Calculated properties

At the r²SCAN level, Si on Hf's site next to interstitial O in HfO2 (Pca21) shows a metastable (-/0) thermodynamic transition level above the valence band edge of 1.79 eV, a metastable (2-/-) thermodynamic transition level above the valence band edge of 1.07 eV and a metastable (3-/2-) thermodynamic transition level above the valence band edge of 4.83 eV.